First-principles data

r2SCAN shifted to the HSE06 gap run on YHfIrO6 (space group P-31c, trigonal) finished: ordinary refractive index at 589 nm = 0.89, refractive index at 589 nm for light polarized along c = 2.66
r2SCAN+rVV10 run on C5HBrClN3S (space group P21/c) finished: electron effective mass along a = 3.7 m_e, electron mass parallel to the b-axis = 13 m_e, c-axis electron effective mass = 14 m_e
r2SCAN+rVV10 run on C2H5AgN2O5 (glycine silver nitrate) (space group P21/c, monoclinic) finished: average electron effective mass = 2.30 m_e
r2SCAN run on Bi6ZrO12 (space group R-3, rhombohedral) finished: DOS at EF = 0.37 per eV per atom
r2SCAN run on BaAu5Ga2 (space group Immm, orthorhombic) finished: V/N = 21.3 Å³/atom
r2SCAN run on LaEuPd2As2 (space group P-3m1, trigonal), europium-151 Mössbauer spectra finished: δ(Eu) relative to EuF3 = -8.6 mm/s, eQV_zz(Eu) = -2.97 mm/s, Vzz at the Eu nucleus = -2.36 ×10²¹ V/m², asymmetry parameter of the electric field gradient at Eu = 0.12
r2SCAN+rVV10 run on La4PdTe3 (space group P2/c, monoclinic) finished: V/N = 32.6 Å³/atom
r2SCAN run on Cu3Ga (space group Imm2, orthorhombic) finished: V/N = 12.2 Å³/atom
r2SCAN run on Pt2TiSi (space group Cmcm) finished: N_5d(EF) of Pt in states/(eV·Pt atom) = 0.27, N_3d(EF) of Ti in states/(eV·Ti atom) = 1.12, N_3p(EF) of Si in states/(eV·Si atom) = 0.23
r2SCAN+rVV10 run on C16H18Br2N2NiO2S4 (space group P-1) finished: Vzz at the N nucleus = -6.84 ×10²¹ V/m², asymmetry parameter of the electric field gradient at N = 0.24, size of the N NMR quadrupolar coupling CQ = 3.38 MHz, highest nuclear quadrupole resonance frequency of nitrogen = 2.74 MHz, Vzz at the Ni nucleus = 0.58 ×10²¹ V/m², asymmetry parameter of the electric field gradient at Ni = 0.47
r2SCAN run on In2Ga2Sn (space group P4/mbm, tetragonal) finished: smallest gallium–gallium separation d_min = 2.59 Å, nearest-neighbour In–Ga distance = 2.95 Å, nearest-neighbour Ga–Sn distance = 2.96 Å
r2SCAN run on PaMn2Si2C (space group P4/mmm, tetragonal) finished: unscreened Drude plasma energy = 2.61 eV, lowest bulk plasmon energy = 18.09 eV, solar absorptance of an opaque sample = 47 %, luminous transmittance of a 10 nm thick film = 30 %, mean ε2 over 800–2500 nm (interband only, no Drude term) = 37